O6 Pa1 Sr3 (space group R-3, No. 148) by DFT (r2SCAN) -> net magnetic moment μ 0.10 μB/atom
In1 Sb2 Se3 (space group P-3m1, No. 164) by r2SCAN+rVV10 -> net magnetic moment μ 0.00 μB/atom